pristine C54-TiSi₂(001), tetrakis(dimethylamido)molybdenum adsorbed, supercell area of 1.57 nm² by transition-state theory on r2SCAN+rVV10 (remark: not checked against measurements; the slab has a lower form) -> Arrhenius E_des for intact molecular desorption at 250 °C 4.47 eV, log10 of the prefactor of molecular desorption in s⁻¹ at 250 °C 24.1, lg(k_des/s⁻¹), molecular desorption, T = 150 °C -29.1, lg(k_des/s⁻¹), molecular desorption, T = 250 °C -18.9, lg(k_des/s⁻¹), molecular desorption, T = 350 °C -12.0, lg(k_des/s⁻¹), molecular desorption, T = 450 °C -7.1